Relaxed structures from a DFT study of AlI3 adsorbed on Al/Sc-terminated Al3Sc(111) precovered with 8.6 Cl per nm²

They can include metastable forms and reference structures, such as a clean host or a free molecule. Learned potentials proposed many of the starting structures, and made any amorphous part.

A slab (Al49Cl10I3Sc16), relaxed in rev-vdW-DF2 with the first 32 atoms held:
78
Lattice="11.5808 0 0 -5.7904 10.0292 0 0 0 25" pbc="T T F"
Sc 0 0 6
Al 2.895 0 6
Sc 5.79 0 6
Al 8.686 0 6
Al -1.448 2.507 6
Al 1.448 2.507 6
Al 4.343 2.507 6
Al 7.238 2.507 6
Sc -2.895 5.015 6
Al 0 5.015 6
Sc 2.895 5.015 6
Al 5.79 5.015 6
Al -4.343 7.522 6
Al -1.448 7.522 6
Al 1.448 7.522 6
Al 4.343 7.522 6
Al 1.448 0.836 8.364
Al 4.343 0.836 8.364
Al 7.238 0.836 8.364
Al 10.133 0.836 8.364
Sc 0 3.343 8.364
Al 2.895 3.343 8.364
Sc 5.79 3.343 8.364
Al 8.686 3.343 8.364
Al -1.448 5.85 8.364
Al 1.448 5.85 8.364
Al 4.343 5.85 8.364
Al 7.238 5.85 8.364
Sc -2.895 8.358 8.364
Al 0 8.358 8.364
Sc 2.895 8.358 8.364
Al 5.79 8.358 8.364
Sc 8.678 1.656 10.716
Al -1.442 4.171 10.728
Al 1.449 4.207 10.708
Al 4.307 4.177 10.717
Al 7.261 4.194 10.716
Al -2.882 6.649 10.677
Sc -0.02 6.68 10.748
Al 2.895 6.654 10.746
Al -1.438 9.245 10.738
Al 1.389 9.172 10.742
Al 4.373 9.234 10.729
Al 5.813 1.64 10.75
Al -0.013 1.684 10.782
Sc 2.871 1.698 10.807
Sc 5.796 6.686 10.755
Al -4.389 9.22 10.759
Al -1.57 7.532 12.949
Al 7.262 2.513 13.035
Al -1.482 2.628 13.008
Al 4.41 2.575 12.998
Al 5.851 4.939 12.971
Al 1.434 7.509 13.047
Al 4.264 7.531 12.964
Al -4.295 7.606 13.016
Al 2.909 9.938 12.964
Al -2.882 10.003 13.05
Al 1.304 2.6 13.136
Al 0.036 4.982 13.142
Sc 8.679 5.022 13.124
Sc 2.897 5.008 13.22
Sc -0.022 0.043 13.287
Sc -0.002 10.012 13.278
Cl -1.411 6.09 14.913
Cl 9.648 0.182 15.011
Cl 3.753 3.358 15.026
Cl 6.939 5.082 15.003
Cl 3.861 6.593 15.002
Cl 6.725 1.659 15.056
Cl 0.952 8.352 15.09
Cl 6.64 8.38 15.058
Cl -1.916 9.96 15.095
Cl 0.978 1.692 15.325
I 9.357 3.103 17.261
I 1.435 5.02 17.3
Al 0.261 2.799 17.416
I 1.142 1.034 18.934

A slab (Al49Cl10I3Sc16), relaxed in rev-vdW-DF2 with the first 32 atoms held:
78
Lattice="11.5808 0 0 -5.7904 10.0292 0 0 0 25" pbc="T T F"
Sc 0 0 6
Al 2.895 0 6
Sc 5.79 0 6
Al 8.686 0 6
Al -1.448 2.507 6
Al 1.448 2.507 6
Al 4.343 2.507 6
Al 7.238 2.507 6
Sc -2.895 5.015 6
Al 0 5.015 6
Sc 2.895 5.015 6
Al 5.79 5.015 6
Al -4.343 7.522 6
Al -1.448 7.522 6
Al 1.448 7.522 6
Al 4.343 7.522 6
Al 1.448 0.836 8.364
Al 4.343 0.836 8.364
Al 7.238 0.836 8.364
Al 10.133 0.836 8.364
Sc 0 3.343 8.364
Al 2.895 3.343 8.364
Sc 5.79 3.343 8.364
Al 8.686 3.343 8.364
Al -1.448 5.85 8.364
Al 1.448 5.85 8.364
Al 4.343 5.85 8.364
Al 7.238 5.85 8.364
Sc -2.895 8.358 8.364
Al 0 8.358 8.364
Sc 2.895 8.358 8.364
Al 5.79 8.358 8.364
Al 0.027 1.631 10.713
Al 5.806 1.624 10.693
Sc 2.897 1.687 10.737
Sc 8.69 1.679 10.72
Al -1.498 4.197 10.737
Al 1.471 4.23 10.738
Al 2.918 6.656 10.744
Al -1.435 9.233 10.699
Al 1.43 9.213 10.733
Al 4.373 9.238 10.719
Al 4.32 4.163 10.776
Al 7.249 4.197 10.765
Al -2.882 6.681 10.759
Sc -0.019 6.711 10.768
Sc 5.782 6.698 10.765
Al -4.33 9.203 10.77
Al 1.489 7.604 12.948
Al 1.352 2.527 12.974
Al 7.124 2.463 12.975
Al -1.398 2.565 12.968
Al 0.009 4.977 13.001
Al 5.805 4.96 13.015
Al -4.328 7.594 13.004
Al 4.246 7.577 13.008
Al -2.762 10.004 13.004
Al 8.724 0.006 13.058
Al 4.386 2.48 13.104
Al -1.546 7.599 13.088
Sc 0.023 0.025 13.255
Sc 5.829 0.02 13.254
Sc 2.88 5.005 13.263
Sc 8.655 5.019 13.259
Cl 1.062 1.55 15.031
Cl 9.412 3.245 14.988
Cl 3.817 6.652 15.037
Cl 0.733 8.293 14.974
Cl 6.663 8.377 15.04
Cl 3.72 3.364 15.082
Cl 0.931 5.012 15.056
Cl 6.721 5.049 15.063
Cl -1.984 6.6 15.086
Cl 3.757 10.024 15.385
I 6.181 1.415 16.278
Al 8.342 0.429 17.341
I 2.245 8.242 18.445
I 9.626 2.164 18.59

A slab (Al49Cl10I3Sc16), relaxed in rev-vdW-DF2 with the first 32 atoms held:
78
Lattice="11.5808 0 0 -5.7904 10.0292 0 0 0 25" pbc="T T F"
Sc 0 0 6
Al 2.895 0 6
Sc 5.79 0 6
Al 8.686 0 6
Al -1.448 2.507 6
Al 1.448 2.507 6
Al 4.343 2.507 6
Al 7.238 2.507 6
Sc -2.895 5.015 6
Al 0 5.015 6
Sc 2.895 5.015 6
Al 5.79 5.015 6
Al -4.343 7.522 6
Al -1.448 7.522 6
Al 1.448 7.522 6
Al 4.343 7.522 6
Al 1.448 0.836 8.364
Al 4.343 0.836 8.364
Al 7.238 0.836 8.364
Al 10.133 0.836 8.364
Sc 0 3.343 8.364
Al 2.895 3.343 8.364
Sc 5.79 3.343 8.364
Al 8.686 3.343 8.364
Al -1.448 5.85 8.364
Al 1.448 5.85 8.364
Al 4.343 5.85 8.364
Al 7.238 5.85 8.364
Sc -2.895 8.358 8.364
Al 0 8.358 8.364
Sc 2.895 8.358 8.364
Al 5.79 8.358 8.364
Al 5.818 1.626 10.717
Sc 8.668 1.672 10.688
Al -1.503 4.17 10.706
Al 7.244 4.209 10.747
Al -2.884 6.663 10.721
Al -4.383 9.214 10.714
Al -1.412 9.229 10.736
Al 4.357 9.246 10.692
Al -0.018 1.691 10.779
Sc 2.9 1.677 10.763
Al 1.454 4.209 10.758
Al 4.296 4.192 10.753
Sc -0.01 6.667 10.77
Al 2.904 6.667 10.764
Sc 5.778 6.708 10.768
Al 1.44 9.192 10.764
Al 1.382 2.505 13.01
Al 7.243 2.517 13.039
Al 4.435 2.576 13.022
Al 5.811 4.973 12.998
Al -1.514 7.537 12.966
Al -4.309 7.62 12.958
Al 1.466 7.584 13.006
Al -2.829 9.975 12.979
Al 2.999 10.002 12.996
Al 10.069 2.574 13.082
Al -0.033 4.89 13.069
Al 4.253 7.6 13.063
Sc -0.006 0.036 13.212
Sc 8.662 5.02 13.23
Sc 5.858 0.019 13.286
Sc 2.878 5.015 13.274
Cl 3.901 0.056 15.036
Cl 0.817 1.615 15.042
Cl 6.827 5.01 15.033
Cl -1.94 6.626 15.002
Cl 6.62 8.396 15.001
Cl 3.738 3.299 15.054
Cl 0.986 5.091 15.079
Cl 3.915 6.578 15.054
Cl 0.912 8.371 15.052
Cl 6.917 1.648 15.29
I -1.881 3.634 16.967
I 3.824 9.549 17.189
Al 8.239 1.611 17.312
I 6.376 1.738 18.957

A slab (Al49Cl10I3Sc16), relaxed in rev-vdW-DF2 with the first 32 atoms held:
78
Lattice="11.5808 0 0 -5.7904 10.0292 0 0 0 25" pbc="T T F"
Sc 0 0 6
Al 2.895 0 6
Sc 5.79 0 6
Al 8.686 0 6
Al -1.448 2.507 6
Al 1.448 2.507 6
Al 4.343 2.507 6
Al 7.238 2.507 6
Sc -2.895 5.015 6
Al 0 5.015 6
Sc 2.895 5.015 6
Al 5.79 5.015 6
Al -4.343 7.522 6
Al -1.448 7.522 6
Al 1.448 7.522 6
Al 4.343 7.522 6
Al 1.448 0.836 8.364
Al 4.343 0.836 8.364
Al 7.238 0.836 8.364
Al 10.133 0.836 8.364
Sc 0 3.343 8.364
Al 2.895 3.343 8.364
Sc 5.79 3.343 8.364
Al 8.686 3.343 8.364
Al -1.448 5.85 8.364
Al 1.448 5.85 8.364
Al 4.343 5.85 8.364
Al 7.238 5.85 8.364
Sc -2.895 8.358 8.364
Al 0 8.358 8.364
Sc 2.895 8.358 8.364
Al 5.79 8.358 8.364
Sc 2.885 1.655 10.717
Sc 8.678 1.677 10.734
Al -1.51 4.179 10.729
Al 1.453 4.207 10.741
Al 4.286 4.19 10.69
Al 2.907 6.69 10.733
Al -4.386 9.184 10.712
Al -1.405 9.23 10.722
Al 4.367 9.236 10.698
Al 0.013 1.665 10.77
Al 5.784 1.668 10.762
Al 7.228 4.217 10.751
Al -2.889 6.649 10.751
Sc -0.004 6.679 10.765
Sc 5.765 6.684 10.798
Al 1.444 9.212 10.767
Al 1.476 2.524 13.029
Al 7.151 2.531 12.976
Al 4.297 2.641 13
Al 0 4.908 13.005
Al -1.52 7.521 13.005
Al -4.314 7.577 12.999
Al 1.467 7.609 12.998
Al -2.833 9.935 12.962
Al 3.026 9.98 13.027
Al -1.448 2.51 13.078
Al 5.748 4.917 13.092
Al 4.267 7.59 13.075
Sc 0.04 0.012 13.225
Sc 5.813 0.024 13.242
Sc 2.861 5.058 13.183
Sc 8.653 4.991 13.3
Cl 3.923 0.358 14.995
Cl 6.962 1.53 14.99
Cl 0.947 1.598 15.031
Cl 1.078 4.969 15.029
Cl 0.85 8.335 15.041
Cl 6.644 8.378 15.038
Cl 6.794 4.995 15.102
Cl 3.893 6.485 15.059
Cl -1.921 6.625 15.055
Cl -1.905 3.302 15.29
I 3.891 9.88 16.96
Al 9.635 2.313 17.551
I 0.174 3.24 18.49
I 7.495 3.182 18.497

A slab (Al49Cl10I3Sc16), relaxed in rev-vdW-DF2 with the first 32 atoms held:
78
Lattice="11.5808 0 0 -5.7904 10.0292 0 0 0 25" pbc="T T F"
Sc 0 0 6
Al 2.895 0 6
Sc 5.79 0 6
Al 8.686 0 6
Al -1.448 2.507 6
Al 1.448 2.507 6
Al 4.343 2.507 6
Al 7.238 2.507 6
Sc -2.895 5.015 6
Al 0 5.015 6
Sc 2.895 5.015 6
Al 5.79 5.015 6
Al -4.343 7.522 6
Al -1.448 7.522 6
Al 1.448 7.522 6
Al 4.343 7.522 6
Al 1.448 0.836 8.364
Al 4.343 0.836 8.364
Al 7.238 0.836 8.364
Al 10.133 0.836 8.364
Sc 0 3.343 8.364
Al 2.895 3.343 8.364
Sc 5.79 3.343 8.364
Al 8.686 3.343 8.364
Al -1.448 5.85 8.364
Al 1.448 5.85 8.364
Al 4.343 5.85 8.364
Al 7.238 5.85 8.364
Sc -2.895 8.358 8.364
Al 0 8.358 8.364
Sc 2.895 8.358 8.364
Al 5.79 8.358 8.364
Al 5.825 1.632 10.725
Al 0.016 1.656 10.682
Sc 2.902 1.677 10.723
Al -1.473 4.164 10.747
Al 4.29 4.206 10.733
Al 7.266 4.226 10.741
Al -2.879 6.645 10.737
Al -4.354 9.193 10.707
Al 4.338 9.226 10.672
Sc 8.7 1.683 10.757
Al 1.445 4.181 10.787
Sc -0.013 6.683 10.764
Al 2.902 6.67 10.757
Sc 5.773 6.714 10.778
Al -1.433 9.23 10.76
Al 1.444 9.203 10.776
Al 2.885 0.021 13.044
Al 1.332 2.415 13.009
Al 7.173 2.529 12.982
Al 4.399 2.593 12.957
Al 0 4.928 13.023
Al 5.815 4.972 13.007
Al -1.549 7.526 13.005
Al -4.308 7.6 12.991
Al 1.454 7.583 13.003
Al 3.009 9.985 13.026
Al 4.23 7.588 13.076
Sc 5.788 10.011 13.071
Al -1.377 2.47 13.175
Sc 5.783 0.023 13.261
Sc 2.869 5.016 13.262
Sc 8.678 4.994 13.284
Cl 6.841 1.595 15.023
Cl 3.672 3.258 14.992
Cl 0.973 5.066 15.048
Cl 0.882 8.361 15.03
Cl 6.561 8.578 14.996
Cl 3.864 0.04 15.072
Cl 6.794 5.052 15.061
Cl -1.943 6.62 15.058
Cl 3.893 6.584 15.075
Cl 9.683 3.198 15.355
I 3.537 9.793 17.138
I 1.202 2.004 17.375
Al 10.279 2.068 17.455
I 9.12 3.657 18.981
